DFT results

alpha-Al2O3, Ta in an interstitial position, net spin 1 μB at charge 0 and 2 μB at charge -1, in a metastable form at charge 0 by DFT-HSE06 (remark: one charge is never the lowest (negative U); the spin is unsure) -> ε(0/1−) − Ev 7.31 eV, Ec − ε(0/1−) 0.81 eV
ferroelectric orthorhombic HfO2, Fe in an interstitial position by r2SCAN with HSE06 band edges (remark: a lower state may be missing; less sure for a partly filled d or f shell; the host's gap may be too narrow) -> ε(4+/3+) − Ev 1.16 eV, Ec − ε(4+/3+) 4.92 eV, ε(3+/2+) − Ev 2.17 eV, Ec − ε(3+/2+) 3.91 eV, ε(2+/1+) − Ev 3.21 eV, Ec − ε(2+/1+) 2.87 eV
wurtzite GaN (space group P63mc), Cd on Ga's site next to Zn on Ga's site, in its lowest form at each charge by DFT-HSE06 (remark: not checked against measurements) -> ε(0/1−) − Ev 0.43 eV, d(ET − EV)/dp, 0/-1 level 1 meV/GPa, d(EC − ET)/dp, 0/-1 level 37 meV/GPa
cubic diamond (C), defect pair of substitutional Be and substitutional N, in its lowest form at each charge by DD-r2SCAN -> ε(1+/0) − Ev 0.30 eV, d(ET − EV)/dp, +1/0 level -2 meV/GPa, d(EC − ET)/dp, +1/0 level 7 meV/GPa
Al8As7Sb (space group F-43m, no. 216), P in an interstitial position, an ordered alloy by DFT-HSE06 (remark: a lower state may be missing; the guest may have taken a host atom's site; a charge may not be stable; this method missed its lab check) -> ε(3+/1+) − Ev 0.03 eV, Ec − ε(3+/1+) 1.63 eV
rutile O2Ti, Re substitutional on Ti by DFT-HSE06 (remark: spin-orbit coupling matters here, and is left out; less sure for a partly filled d or f shell; a charge may not be stable; the host's gap is unsure) -> ε(2+/1+) − Ev 2.30 eV, Ec − ε(2+/1+) 1.11 eV
wurtzite AlN (space group P63mc), Sb on N's site, net spin 0 μB at charge +4 and 1 μB at charge +3, in a metastable form at charge +3 by DD-r2SCAN (remark: one charge is never the lowest (negative U); the spin is unsure; an unsure charge correction) -> ε(4+/3+) − Ev 0.84 eV, Ec − ε(4+/3+) 5.81 eV
Al7N8Sc (space group Cm, no. 8), Ir substitutional on Al, an ordered alloy, on the 2a site with 4 N neighbours at a mean 1.91 Å by DD-RSH-CAM (remark: spin-orbit coupling matters here, and is left out; less sure for a partly filled d or f shell; a charge may not be stable; the carriers may be the host's own) -> ε(3+/2+) − Ev 0.12 eV, Ec − ε(3+/2+) 5.88 eV
single Ta atom adsorbed on a suspended 2H-WS2 monolayer by DFT-HSE06 (remark: such values missed their lab check) -> ε(2+/1+) − Ev -0.27 eV, Ec − ε(2+/1+) 2.63 eV, ε(+2/+1) vs. vacuum -6.38 eV
amorphous GeO2 with one added Ni atom, mean over cells' lowest sites by DFT-r2SCAN (remark: not checked against measurements; a learned potential made the glass; charge or spin leaves the guest in some cells; inside a band) -> ε(0/1−) − Ev 4.23 eV
interstitial Ni solute atom in hydrogenated amorphous silicon carbonitride SiCN:H (21% H), mean over cells' lowest sites by DFT-r2SCAN (remark: not checked against measurements; the glass is a bond-switching model; the guest binds to a flaw of the glass in some cells) -> ε(2+/0) − Ev 0.74 eV, ε(0/1−) − Ev 1.82 eV
rhombohedral perovskite AlLaO3, Mo in an interstitial position by DD-RSH-CAM (remark: a lower state may be missing; less sure for a partly filled d or f shell; r2SCAN misplaces the host's 4f levels; a charge may not be stable; the host's gap may be too wide; this method missed its lab check) -> ε(1−/2−) − Ev 6.28 eV, Ec − ε(1−/2−) 0.14 eV
Al3GaP4 (space group P-43m, no. 215), B in an interstitial position, an ordered alloy by r2SCAN with HSE06 band edges (remark: a lower state may be missing; an unsure finite-size correction) -> ε(3+/1+) − Ev 0.40 eV, Ec − ε(3+/1+) 1.91 eV
Ir_i in a-C:H with 36 at.% H, mean over cells' lowest sites by DFT-r2SCAN (remark: not checked against measurements; the glass is a bond-switching model; charge or spin leaves the guest in some cells; inside a band) -> ε(1+/0) − Ev -0.02 eV
S vacancy in freestanding monolayer 2H-MoS2 by dielectric-dependent range-separated hybrid r2SCAN (remark: a charge is only barely stable; such values missed their lab check) -> ε(1+/0) − Ev 0.13 eV, Ec − ε(1+/0) 2.62 eV, ε(+1/0) vs. vacuum -6.52 eV
antimonselite (Sb2Se3), Be substitutional on Sb, on the 4c site with 6 Se neighbours at a mean 2.95 Å by DFT-HSE06 (remark: not checked against measurements) -> ε(1+/1−) − Ev 0.58 eV, Ec − ε(1+/1−) 0.86 eV